First-principles data

Formula; Space group; Functional; Result
MgBeSn2P4; I-4; DFT (r2SCAN); "electrons per atom (filled shells, Sn 5s) 1.3; band centre from the valence band top (filled shells, Sn 5s) -7.95 eV; electrons per atom (filled shells, Sn 5p) 2.2; electrons per atom (filled shells, P 3p) 3.9; band centre from the valence band top (filled shells, P 3p) -2.47 eV"
MgSiS3; P21/m; r²SCAN+rVV10; "elastic constant (C44) 6.5 GPa; elastic constant (C55) 7.8 GPa; elastic constant (C66) 27.8 GPa; elastic constant (C15) -1.9 GPa; elastic constant (C25) 3.1 GPa; elastic constant (C35) -3.4 GPa"
Pt4GaSn; P4/mmm; DFT (r2SCAN); "nearest neighbours (Pt–Ga) 2.54 Å; nearest neighbours (Pt–Sn) 2.71 Å"
NaCaBiO3; C2/c; DFT (r2SCAN); formation energy -2.02 eV per atom
Y6C2AsSe3; C2/m; DFT (r2SCAN); "colour CIELAB (L*) 62; colour CIELAB (a*) -2; colour CIELAB (b*) 3; colour CIELAB (C*) 3"
Rb3Mn2Br7; I4/mmm; r²SCAN+U+rVV10; mean spins with what they induce (Mn) 5 μB
Ca3SnI2; Immm; hybrid DFT (HSE06); calculated band gap 0.53 eV
ordered Rb0.5K0.5CaSb; P4mm; r²SCAN+rVV10; electron effective mass 0.75 electron masses
MgRh2B2; I4/mmm; DFT (r2SCAN); bulk modulus 205 GPa
LaCo6Sn4; P-6m2; DFT (r2SCAN); magnetic moment 0.82 μB per atom
RuPt; R-3m; DFT (r2SCAN); "nearest neighbours (Ru–Ru) 2.57 Å; nearest neighbours (Pt–Pt) 2.72 Å"
RbNpF6; R-3; hybrid DFT (HSE06); calculated band gap 3.52 eV
Nb2SbO6; C2/c; DFT (r2SCAN); "electrons per atom (filled shells, O 2p) 4.9; band centre from the Fermi level (filled shells, O 2p) -5.83 eV"
Ni6Zn2CN; P4/mmm; DFT (r2SCAN); "mean Bader basin volume (Ni) 10.6 Å³; mean Bader basin volume (Zn) 12.2 Å³; mean Bader basin volume (C) 7.7 Å³; mean Bader basin volume (N) 7.7 Å³"
super-Cmcm indium antimonide; -; r²SCAN+rVV10; "mean Bader basin volume (In) 23.9 Å³; mean Bader basin volume (Sb) 32.0 Å³"
ScCuB4; Pbam; DFT (r2SCAN); "mean Bader charge (Sc) 1.71 e; mean Bader charge (Cu) 0.32 e; mean Bader charge (B) -0.51 e"
Cd2ScTaO6; P21/c; r²SCAN shifted to the HSE06 gap; "refractive index at long wavelengths 2.14; electronic permittivity 4.58; refractive index at 589 nm 2.20; birefringence at long wavelengths 0.027; birefringence at 589 nm 0.030; Abbe number 28"
NaCuZrTe3; Pnma; r²SCAN+rVV10; volume 26.9 Å³ per atom
FrCr5Te8; C2/m; r²SCAN+rVV10; "resistivity times mean free path along worst axis 240 ×10⁻¹⁶ Ω m²; spin polarisation of current 97 %"
CaTa2N4; Cmcm; DFT (r2SCAN); "gap slope with pressure -15.6 meV/GPa; calculated gap slope with log volume 3.33 eV; calculated least direct gap slope with log volume 2.84 eV; hydrostatic bulk modulus 213 GPa"
Zr2ON2; P1; DFT (r2SCAN); "mean Bader basin volume (Zr) 10.9 Å³; mean Bader basin volume (O) 13.7 Å³; mean Bader basin volume (N) 14.9 Å³"
CdPdO3; R-3; DFT (r2SCAN); volume 12.2 Å³ per atom
Sr3Cu2Zn4; C2/m; DFT (r2SCAN); "permittivity at 633 nm (ε1) -10; permittivity at 633 nm (ε2) 11"
Mo6Ni3IrN2; P21; DFT (r2SCAN); "plasma frequency 1.72 eV; rms Fermi velocity 1.48 ×10⁵ m/s; resistivity times mean free path 26.4 ×10⁻¹⁶ Ω m²; lowest plasma frequency 1.62 eV; highest plasma frequency 1.84 eV; resistivity times mean free path along best axis 23.6 ×10⁻¹⁶ Ω m²"
Na3La2SmS6; C2/m; r²SCAN+rVV10; "electrons per atom (filled shells, La 5d) 1.8; electrons per atom (filled shells, La 4f) 0.2; band centre from the valence band top (filled shells, La 4f) -0.74 eV; electrons per atom (filled shells, Sm 5d) 1.8; electrons per atom (filled shells, S 3p) 4.9; band centre from the valence band top (filled shells, S 3p) -1.20 eV"
Hg5In4Cl4; C2/m; r²SCAN+rVV10; states at the Fermi level 0.15 per eV per atom
Ta2MnCo9; P4/mmm; DFT (r2SCAN); states at the Fermi level 0.71 per eV per atom
Y8Cu7MgO20; P1; r²SCAN+U; "nearest neighbours (Cu–O) 1.92 Å; nearest neighbours (Mg–O) 1.98 Å; nearest neighbours (Y–O) 2.20 Å"
C10H18N4O2; P21212; hybrid DFT (HSE06); "calculated least direct gap 5.85 eV; calculated band gap with spin-orbit coupling 5.80 eV"
BaLaGe; P4/nmm; DFT (r2SCAN); "quadrupole coupling size (La) 56.2 MHz; highest NQR line (La) 12.0 MHz; field gradient Vzz (Ge) 1.43 ×10²¹ V/m²; field gradient's asymmetry (Ge) 0.12; quadrupole coupling size (Ge) 6.80 MHz; highest NQR line (Ge) 1.13 MHz"
Sc6GeP2S3; C2/m; DFT (r2SCAN); states at the Fermi level 0.29 per eV per atom
Mg6NiCrO8; P4/mmm; DFT (r2SCAN); "Neel temperature 377 K; mean field temperature 569 K; Curie Weiss temperature -252 K; magnon bandwidth 220 meV; fastest magnon speed 24 km/s; slowest magnon speed 17 km/s"